HSE06 predicts that TaRuFeIn [F-43m] has a lowest optical phonon frequency at Γ (imaginary shown as negative) of 159.2 cm^-1.